| Formula | Space group | Functional | Enthalpy of formation [eV atom⁻¹] | lab value |
|---|---|---|---|---|
| tetragonal GaAuMg | No. 129 | r2SCAN | -0.36 | - |
| tetragonal Ag3CuMg4Sb4 | No. 120 | r²SCAN+rVV10 | -0.23 | - |
| orthorhombic LuFrO2 | No. 61 | r²SCAN+rVV10 | -2.86 | - |
| rhombohedral In3TbF6 | No. 146 | r2SCAN | -2.76 | - |
| orthorhombic SO2Cl2 | No. 43 | optB86b-vdW | -0.83 | - |
| cubic AlZnCu6 | No. 225 | r2SCAN | -0.13 | - |
| tetragonal TiS2 | No. 122 | HSE06 | -1.19 | TiS2 (A (low-temperature solid), P-3m1): formation enthalpy = -407.1 kJ/mol, or -1.4064 eV/atom (298 K) |
| rhombohedral RuSi7 | No. 148 | r2SCAN | -0.01 | - |